1. PtPdAgAl in P4mm, neutral Pd-on-Ag antisite, 32-atom cell: DFT (PBEsol) average DOS within approximately ±0.4 eV of the Fermi level 0.287 states/eV per atom
2. hexagonal In$_{7}$Sn$_{3}$ in P6$_{3}$mc, hexagonal, cadmium incorporated on the indium sublattice (6-fold site), 1 in 28: DFT (PBEsol) unit cell dimension a 10.23 Å, c-axis length 5.875 Å, mean dopant–neighbour distance over the 6 closest atoms 2.956 Å, change in average atomic volume -0.448 %
3. tetragonal Mn$_{2}$AlSi in I4/mmm, tetragonal, (100)-oriented surface, 7.5 Å film: r2SCAN+rVV10 surface energy per unit area 1.72 J/m²
4. Sc5GeSe2S3 in C2/m: DFT (LDA) (remark: doubtful: it includes the strain energy of another functional's geometry) ΔH$_{f}$ -1.83 eV per atom
5. tetragonal CaIr$_{2}$Sn$_{2}$ in P4/nmm, tetragonal: vdW-DF3-opt1 average DOS within approximately ±0.4 eV of the Fermi level 0.479 states/eV per atom
6. cubic HfMn$_{4}$Al in F-43m, cubic, neutral hafnium vacancy, 24-atom cell: DFT (LDA) average DOS within approximately ±0.4 eV of the Fermi level 1.325 states/eV per atom, spin polarization near the Fermi level 7.14 %, maximum site-projected spin moment 0.387 Bohr magnetons
7. A15 Ta$_{3}$Au, zirconium incorporated on the tantalum sublattice, 1 in 24: DFT (r2SCAN) (remark: doubtful: the average over energy may be far from the value at the Fermi level itself, and can even change the other way) average DOS within approximately ±0.4 eV of the Fermi level 1.050 states/eV per atom
8. monoclinic La$_{6}$SbBi$_{5}$ in C2/m, monoclinic, arsenic incorporated on the bismuth sublattice (site 1 of 3), 1 in 15: SG4 (remark: doubtful: it includes the strain energy of another functional's geometry) substitutional energy -0.70 eV